PBEsol gives rhombohedral sodium palladium aluminum arsenide (NaPdAl4As2) (space group R-3m) an E_form of -0.5 eV atom⁻¹.